DFT results

Compound & Symmetry & Case & Functional & Result \\
\hline
thortveitite-type indium disilicate & - & (110)-oriented surface & the study of adsorption in HSE06+D4 (starting from r2SCAN's structures) & adsorption energy E_ads of OH calculated using HSE06 with the D4 dispersion correction 2.089 eV \\
SrZn11 & I41/amd & (210) surface & the study of adsorption in HSE06+D4 (starting from r2SCAN's structures) & adsorption energy E_ads of OH calculated using HSE06 with the D4 dispersion correction -1.03 eV; energy of adsorption of chlorine from D4-corrected HSE06 -1.91 eV; HSE06+D4 adsorption energy difference ΔE_Cl* − ΔE_OH* -0.88 eV \\
Mg4NiSn & Immm & (011)-oriented surface & the study of adsorption in HSE06+D4 (starting from r2SCAN's structures) & adsorption energy E_ads of OH calculated using HSE06 with the D4 dispersion correction -1.74 eV \\
fergusonite yttrium niobate & - & (010)-oriented surface & the study of adsorption in HSE06+D4 (starting from r2SCAN's structures) & adsorption energy E_ads of OH calculated using HSE06 with the D4 dispersion correction 2.12 eV \\
2H delafossite YCuO2 & - & (10-10)-oriented surface & the study of adsorption in HSE06+D4 (starting from r2SCAN's structures) & adsorption energy E_ads of OH calculated using HSE06 with the D4 dispersion correction 0.38 eV \\
zincospiroffite (Zn2Te3O8) & - & (001)-oriented surface & the study of adsorption in HSE06+D4 (starting from r2SCAN's structures) & adsorption energy E_ads of OH calculated using HSE06 with the D4 dispersion correction 2.04 eV \\
FeSn(BO3)2 & R-3 & (10-14)-oriented surface, slab: large & the study of adsorption in HSE06+D4 (starting from r2SCAN's structures) & adsorption energy E_ads of OH calculated using HSE06 with the D4 dispersion correction 0.31 eV \\
Zr5TaC6 & C2/m & (111) surface & the study of adsorption in HSE06+D4 (starting from r2SCAN's structures) & adsorption energy E_ads of OH calculated using HSE06 with the D4 dispersion correction -1.525 eV \\
Sr2Fe2O5 & Fmmm & (111)-oriented surface & the study of adsorption in HSE06+D4 (starting from r2SCAN's structures) & adsorption energy E_ads of OH calculated using HSE06 with the D4 dispersion correction -0.82 eV \\
LaYO2(O2) & Cm & (010)-oriented surface & the study of adsorption in HSE06+D4 (starting from r2SCAN's structures) & adsorption energy E_ads of OH calculated using HSE06 with the D4 dispersion correction 0.78 eV \\
NdMg5Ni & Cmcm & (130)-oriented surface & the study of adsorption in HSE06+D4 (starting from r2SCAN's structures) & adsorption energy E_ads of OH calculated using HSE06 with the D4 dispersion correction -1.93 eV; energy of adsorption of chlorine from D4-corrected HSE06 -2.43 eV; HSE06+D4 adsorption energy difference ΔE_Cl* − ΔE_OH* -0.50 eV \\
wolframite-type zinc tungstate & - & (010)-oriented surface & the study of adsorption in HSE06+D4 (starting from r2SCAN's structures) & adsorption energy E_ads of OH calculated using HSE06 with the D4 dispersion correction 2.37 eV \\
BaGd2ZnO5 & Pnma & (011) surface & the study of adsorption in HSE06+D4 (starting from r2SCAN's structures) & adsorption energy E_ads of OH calculated using HSE06 with the D4 dispersion correction 0.47 eV \\
Y2O2(O2) & C2/m & (11-1) surface & the study of adsorption in HSE06+D4 (starting from r2SCAN's structures) & adsorption energy E_ads of OH calculated using HSE06 with the D4 dispersion correction 1.40 eV \\
double perovskite La2MgGeO6 & - & (10-14)-oriented surface & the study of adsorption in HSE06+D4 (starting from r2SCAN's structures) & adsorption energy E_ads of OH calculated using HSE06 with the D4 dispersion correction 1.18 eV \\
NiGeO3 & R-3 & (0001)-oriented surface & the study of adsorption in HSE06+D4 (starting from r2SCAN's structures) & adsorption energy E_ads of OH calculated using HSE06 with the D4 dispersion correction 1.31 eV \\
Cu2CdO4 & I41/a & (110)-oriented surface, slab: large & the study of adsorption in HSE06+D4 (starting from r2SCAN's structures) & adsorption energy E_ads of OH calculated using HSE06 with the D4 dispersion correction 0.71 eV \\